Computed values

1. reaction Ti(cyclo[CCHCHCHCH])(CH3)2(Cp)* → Ti(CH3)2(Cp)* + cyclo[CCHCHCHCH]* on Si-terminated C54-TiSi2(111): r2SCAN+rVV10//rev-vdW-DF2 (remark: the same calculation in rev-vdW-DF2 missed its lab check; the path may rise further; only an estimate, as no saddle converged) forward activation barrier from the adsorbed reactant 0.97 eV
2. a-InGaZnO4 model prepared by cooling at 270 K/ps, Ga atom (bonded to 4 O; 3.22 Å from the defect) at an O vacancy holding one H (charge +1; as H on metal; the missing O was bonded to 1 In, 1 Ga and 1 Zn; nearest metals Ga at 1.8 Å, Zn at 1.9 Å, In at 2.2 Å, Zn at 3.2 Å and Ga at 3.2 Å): DFT-r2SCAN (remark: not checked against measurements; a learned potential made the glass; without the cell's charged background, about 0.2 eV higher per unit of positive charge; with the core hole its sign may differ) Ga 1s XPS binding energy shift (initial-state approximation) referenced to the mean of all Ga sites in the defect-free film 0.33 eV, Ga 1s binding energy shift in the initial-state approximation, relative to the same atom without the defect 0.03 eV
3. bare CoSi2(111) slab whose topmost trilayer is Si–Co–Si, surface Si atom (bonded to 3 Co and 3 Si, and to O of the adsorbate; 0.1 Å below the adsorbate-free surface's top heavy atom) beside reacted acetic acid (split into C2H3O (on Co and Si) and OH (on Si)), adsorbed at an areal density of 0.91/nm²: RPBE ΔSCF on r2SCAN+rVV10 geometries (remark: its lab check passed, but had no case like this; other products may be lower) Si 2p3/2 binding energy (referenced to the Fermi level, calibrated to one measured line) 99.79 eV, Si 2p3/2 core-level shift with respect to the substrate line 0.29 eV
4. the reaction MoO2Br2* → MoOBr2* + O* on Mo(110) precovered with 10.7 H per nm², 1.12 nm² cell: optB88-vdW//rev-vdW-DF2 (remark: the same calculation in rev-vdW-DF2 missed its lab check on clean surfaces' barriers; the layer rearranges into a higher form than its reference, and a lower one may exist) E_TS relative to the gas-phase reactant -3.89 eV, ΔE_TS relative to the clean surface (gas-phase reference for both) 1.14 eV
5. layered hexagonal (held flat) Al0.83Sc0.17N with Lu on 8.33% of the cation sites, stress-free, one quasi-random Al36Sc8Lu4N48 cell: DFT-r2SCAN (remark: not checked against measurements) unit-cell dimension a 3.412 angstrom, unit-cell dimension along the c axis 4.298 angstrom
6. β-trisilicon tetranitride (P63/m), arsenic at the silicon position (As(Si)), charge state +1, free-carrier scattering neglected, defect concentration 1 × 10²⁰ cm⁻³, directionally averaged: HSE06 (partly with r2SCAN force constants) + T-matrix and Boltzmann transport (remark: the same calculation in r2SCAN missed its lab check on dopants that give free carriers; the defect's scattering is probably a little low; this method makes the pure crystal's conductivity far too high) κ_L (300 K, boundary MFP 20 nm) 20.0 W/m-K, κ_L (300 K, boundary MFP 100 nm) 41.4 W/m-K, κ_L (300 K, boundary MFP 1000 nm) 76.0 W/m-K
7. OH⁻-induced Si–Si cleavage of Si(SiH3)(OH)F-SiH3 in water (cluster model for Si), 3 additional explicit H₂O, etchant at 1 mol L⁻¹, associative reaction path: LC-ωPBE-D3(BJ)/SMD//B3LYP-D4 (remark: this method missed its lab check) relative Gibbs energy of the post-reaction complex (25 °C, separated reactants as zero) -124.2 kJ/mol
8. gaseous N(OH), name: hydroxonitrogen: binary-encounter-Bethe (BEB) theory on Hartree-Fock orbitals with an ωB97M-V threshold (remark: not checked against measurements) total ionization cross section at an incident electron energy of 100 eV 3.30 Å², total ionization cross section at an incident electron energy of 200 eV 2.88 Å², total ionization cross section at an incident electron energy of 500 eV 1.82 Å², total ionization cross section at an incident electron energy of 1000 eV 1.13 Å²
9. Si(110), with one H on each top Si atom, etch step (*Si)(*SiH)2SiH + HCl(g) → (*SiH)2SiHCl + *SiH (HCl breaking the Si-Si back bond), 1.25 nm² cell: HSE06-D3(BJ)//r2SCAN+rVV10 with a CCSD(T) cluster correction (remark: not checked against measurements) pre-reaction adsorption energy (negative = favorable) -0.14 eV, reaction energy ΔE_r (product relative to isolated reactants) -0.34 eV
10. Ca/Si co-substituted wurtzite Al0.75Sc0.25N with cation-site fractions of 2.08% Ca and 2.08% Si, zero stress, one Al34Sc12SiCaN48 special quasirandom structure (SQS), single-domain: DFT (LDA) (remark: not checked against measurements) piezoelectric coefficient e33 2.38 C/m², piezoelectric coefficient e31 -0.74 C/m², piezoelectric coefficient e15 -0.33 C/m², e31,f -2.11 C/m²
11. 4H-SiC (P63mc), P on C's site next to a vacancy of C, 4H polytype, charge -1, on the C site with 4 Si at 1.88 to 1.90 Å, atom: C with 4 Si at 1.84 to 2.29 Å, 3.0 Å from the defect: r2SCAN ΔSCF (remark: such values missed their lab check) ΔE_B(C 1s) relative to the same site in the perfect lattice -1.15 eV, C 1s core-level binding energy shift relative to the average over C sites in the perfect crystal -1.17 eV, initial-state C 1s binding-energy shift with respect to the corresponding site in the pristine crystal -0.81 eV, screening contribution to the C 1s binding-energy shift with respect to the corresponding site in the pristine crystal -0.34 eV
12. amorphous SiO2 surface bearing 4.1 OH groups per nm², inhibitor layer of benzotriazole (bound by benzotriazole + OH* → C6H4N3* + H2O), 1.45 nm² periodic slab model: optB88-vdW//r2SCAN+rVV10 (remark: r2SCAN+rVV10 missed its lab check on layers' densities and losses; one patch of a glass that a learned potential made; the full layer is unfavourable at 200 °C and 100 Pa; the slab has a lower form) saturation coverage, until sites run out or further molecules gain over 0.6 eV less than the first 2.1 molecules per nm²
13. germanium (Ge) (Fd-3m), ordered alloy with B substituting for 1 of 16 Ge atoms, neutral Ge15B supercell, space group F-43m, uniaxial tension along [111], all other stress components relaxed: DFT-r2SCAN strain perpendicular to both the pulling direction and [1-10] at 1% axial extension -0.2 %, strain perpendicular to both the pulling direction and [1-10] at 2.5% axial extension -0.4 %, strain perpendicular to both the pulling direction and [1-10] at 5% axial extension -0.8 %, strain perpendicular to both the pulling direction and [1-10] at 7.5% axial extension -1.0 %, strain perpendicular to both the pulling direction and [1-10] at 10% axial extension -1.3 %, strain perpendicular to both the pulling direction and [1-10] at 12.5% axial extension -1.5 %
14. Ti3B4 (Immm): RPBE + Boltzmann transport (remark: the same calculation in r2SCAN missed its lab check) electron-phonon resistivity at 373 K along [100] 12.4 μΩ-cm, ρ_ph along the b axis at 373 K 25.3 μΩ-cm, electron-phonon resistivity at 373 K along [001] 27.9 μΩ-cm, direction-averaged phonon-limited resistivity at 373 K 19.3 μΩ-cm
15. amorphous phase of In-Ga-Zn-O with 1:1:4 cation stoichiometry, 48 Zn atoms, quenched, defect-free, sample ID 3: LAK on r2SCAN geometries (remark: such values missed their lab check; a learned potential made the glass) all-site mean magnitude of C_Q (eQV_zz/h) for ⁶⁷Zn 18.6 MHz, average absolute nuclear quadrupole coupling constant (C_Q) of ⁶⁷Zn for the 40 sites with 4-fold oxygen coordination 18.8 MHz, average absolute nuclear quadrupole coupling constant (C_Q) of ⁶⁷Zn for the 7 sites with 5-fold oxygen coordination 17.8 MHz
16. isolated neutral F–Ni atom pair, ΔE = E_pair − ΣE_atom, lowest electronic state identified: scalar-relativistic PBE0 (remark: not checked against measurements) interaction energy ΔE_int at 0.4 Å 966.5 eV, interaction energy ΔE_int at 0.45 Å 670.1 eV, interaction energy ΔE_int at 0.5 Å 474.4 eV, interaction energy ΔE_int at 0.6 Å 253.5 eV, interaction energy ΔE_int at 0.7 Å 144.8 eV, interaction energy ΔE_int at 0.8 Å 85.86 eV
17. breakdown of COOH already adsorbed on ruthenium (10-15) into CO* and OH*: RPBE//rev-vdW-DF2 (remark: not checked against measurements) reaction energy with each species adsorbed separately -0.84 eV
18. amorphous phase of In-Ga-Zn-O with 2:1:1 cation stoichiometry, O atom (bonded to 3 In and 1 Ga; 3.21 Å from the defect) at interstitial H (charge +1; as a hydroxyl; nearest metals Zn at 2.3 Å, In at 2.6 Å, In at 2.7 Å, In at 2.9 Å and In at 2.9 Å): LAK on r2SCAN geometries (remark: such values missed their lab check; a learned potential made the glass) electric quadrupole coupling constant C_Q of the O-17 nucleus -3.32 MHz
19. Si2H6/α-Al2O3(0001) adsorption system, bare surface, coverage 0.73 per nm², reacted: split into Si2H5 (on O) and H (on Al), 1 Si-H bond opened: rev-vdW-DF2//r2SCAN+rVV10 (remark: not checked against measurements; other products may be lower) adsorption energy of the reacted state relative to the gas-phase molecule (negative if exothermic) -1.31 eV
20. vacant O site near the interface of (001)-oriented monoclinic HfO2 on amorphous SiO2, 2-coordinated site (all Si) in amorphous SiO2, 3.4 Å away from interface 1: DFT-HSE06 (remark: one site in one model; a metastable level; this method missed its lab check) +1/0 trap level above the valence band edge of amorphous SiO2 2.52 eV, thermodynamic transition level (+1/0), energy below the conduction band minimum of amorphous SiO2 4.96 eV
21. amorphous In-Zn mixed oxide with a molar In-to-Zn ratio of 1:2, In atom (neighbours O at 2.13, 2.13, 2.14, 2.23, 2.24 and 2.35 Å; nearest metal Zn at 2.98 Å; 3.66 Å from the defect) at interstitial H (charge 0; as H on metal; nearest metals Zn at 1.7 Å, Zn at 1.8 Å, In at 2.8 Å, Zn at 2.9 Å and Zn at 3.3 Å): DFT-r2SCAN (remark: a learned potential made the glass; the structure isn't a minimum in HSE06; this method's Ga and In couplings were 30 to 70% too small in two measured radicals; the isotropic part lacks core polarization; this form is never the stable one in HSE06) isotropic ¹¹⁵In HFCC -64.9 MHz, smallest-magnitude principal value of the ¹¹⁵In hyperfine tensor -64.5 MHz, A_mid(¹¹⁵In) (hyperfine principal value of intermediate magnitude) -65.1 MHz, largest-magnitude eigenvalue of the In-115 hyperfine matrix -65.3 MHz
22. gas-phase dissociation MgCl(OSiMe3) → Mg(OSiMe3) + Cl: r2SCAN-D4//ωB97X-D3(BJ) (remark: not checked against measurements) BDE(0 K) 4.72 eV
23. clean MgO(100), reaction Mg* + Al(C2H5)3(g) → [1 Al in Mg's place, with 1 C2H5 adsorbed]* + Mg(C2H5)2(g) at a top Mg atom (originally bonded to 5 O), in-plane supercell area: 1.41 nm2: ωB97M-V//r2SCAN+rVV10 (remark: not checked against measurements) reaction energy for the conversion step 1.04 eV
24. CuAl (C2/m), copper vacancy (V(Cu)), 4-fold Wyckoff position on a mirror plane (site symmetry m), lowest form of this kind found, cell angle β of 125°: RPBE + dilute-defect thermodynamics (remark: the same calculation in r2SCAN missed its lab check on diffusion in compounds) Arrhenius formation energy at 300 °C at exact stoichiometry 0.33 eV, effective formation energy at 300 °C with 0.2 at.% excess Al 0.07 eV, effective formation energy at 300 °C with 0.2 at.% excess Cu 0.50 eV